Calculated properties

a learned potential, on a structure that the potential relaxed and DFT didn't run on Be8 Ni4 Sc1 (space group I4/mmm) finished: mean atomic volume of the structure optimised with a machine-learned potential and not with DFT = 9.57 Å³/atom, MLIP formation energy (MLIP-relaxed structure, no DFT relaxation) = -0.327 eV/atom, ΔE_MLIP vs. competing phases (MLIP-relaxed, not DFT-relaxed) = 46 meV per atom
optB86b-vdW run on CO₂-III (space group Cmce) finished: calculated band-gap energy = 6.54 eV
r2SCAN+rVV10 run on Fe1 La2 Rh1 Te6 (space group Pmn2₁) finished: formation energy = -1.04 eV/atom
r2SCAN+U run on Cu3 Mo2 O10 (space group P2₁/c) finished: mass per unit volume = 4.35 g/cc, E_compound − E_competing phases = 116 meV per atom
r2SCAN meta-GGA run on La1 Na1 O6 Tc2 (space group Pmc2₁), (100) face (remark: may be polar) finished: surface formation energy = 1.35 J/m^2
r2SCAN meta-GGA run on RuReO6 (space group R-3) finished: mass per unit volume = 6.41 g/cc, E_compound − E_competing phases = 57 meV per atom, cohesive energy = 5.18 eV/atom, total DOS at the Fermi energy = 0.14 per eV per atom
r2SCAN meta-GGA run on O2 Ta1 (space group Fm-3m), (210) face finished: surface formation energy = 0.36 J/m^2
r2SCAN+rVV10 run on MgHgSeS (space group R3m) finished: rigidity modulus = 15 GPa, Young's modulus of elasticity = 42 GPa